First-principles data

Task: estimate the HISS result for the (010) surface of V4Ni2P3 (space group Amm2) (20.9 Å film).
Answer: density of states within about 0.2 eV of the Fermi level 0.317 states/eV per atom

Task: estimate the LDA result for the (100) surface of Fe5Pd7 (space group C2/m) (19.8 Å film).
Answer: density of states within about 0.2 eV of the Fermi level 0.858 states/eV per atom, spin polarisation near the Fermi level -65.21 % and largest spin moment on one atom 3.209 μB

Task: estimate the r2SCAN result for the Sn₃CuBa (100) surface (space group I4mm, tetragonal) (9.8 Å thick layer) (remark: doubtful).
Answer: density of states within about 0.2 eV of the Fermi level 0.291 states/eV per atom

Task: estimate the HSE06 result for the AgRu₅Y₆ (001) surface (space group Immm, orthorhombic) (14.3 Å thick layer).
Answer: density of states within about 0.2 eV of the Fermi level 0.510 states/eV per atom

Q: What does r2SCAN give for the Au₅Ba (101̄0) surface (space group P6/mmm, hexagonal) (8.0 Å thick layer)?
A: The density of states within about 0.2 eV of the Fermi level is 0.608 states/eV per atom.

Q: What does PBEsol give for the (001) surface of Ag2ZnF5 (space group Cmcm) (15.9 Å film)?
A: The density of states within about 0.2 eV of the Fermi level is 0.580 states/eV per atom.

Task: estimate the PBEsol result for the Y₃N₂ (112̄0) surface (space group R3̄m, rhombohedral) (6.9 Å thick layer).
Answer: density of states within about 0.2 eV of the Fermi level 0.638 states/eV per atom

Q: What does PBEsol give for a (010) surface slab of dichromium boride (ca. 7 Å thick, outermost chromium exchanged for molybdenum)?
A: The density of states within about 0.2 eV of the Fermi level is 1.009 states/eV per atom, the spin polarisation near the Fermi level is 3.58 % and the largest spin moment on one atom is 0.243 μB.

Task: estimate the HSE06 result for the FeTaB₄ (112̄0) surface (space group P6/mmm, hexagonal) (4.6 Å thick layer) (remark: doubtful: the cells may be in different spin or electronic states, so their differences needn't come from the stated change).
Answer: density of states within about 0.2 eV of the Fermi level 0.215 states/eV per atom

Task: estimate the HSE06 result for the Ir₄Mn (110) surface (space group I4/m, tetragonal) (4.2 Å thick layer) (remark: not the ground state).
Answer: density of states within about 0.2 eV of the Fermi level 0.580 states/eV per atom, spin polarisation near the Fermi level 54.53 % and largest spin moment on one atom 4.111 μB

Task: estimate the LDA result for the (100) surface of Hf2Ni (space group I4/mcm) (9.5 Å film).
Answer: density of states within about 0.2 eV of the Fermi level 1.446 states/eV per atom

Q: What does optB86b-vdW give for the (11-20) surface of TaNbC (space group P3m1) (6.2 Å film)?
A: The density of states within about 0.2 eV of the Fermi level is 0.939 states/eV per atom.

Task: estimate the LDA result for Mg₂B (space group C2/m, monoclinic).
Answer: density of states within about 0.2 eV of the Fermi level 0.316 states/eV per atom

Q: What does r2SCAN give for Al₃Ni₂IrY₃ (space group P6̄2m, hexagonal)?
A: The density of states within about 0.2 eV of the Fermi level is 0.759 states/eV per atom.

Q: What does HSE06 give for RhRuMgSi (space group F4̄3m, cubic)?
A: The density of states within about 0.2 eV of the Fermi level is 0.216 states/eV per atom and the mean Fermi velocity is 10.41 10⁵ m/s.

Q: What does r2SCAN+D3(BJ) give for Cu₂AgCa₂ (space group C2/c, monoclinic)?
A: The density of states within about 0.2 eV of the Fermi level is 0.417 states/eV per atom.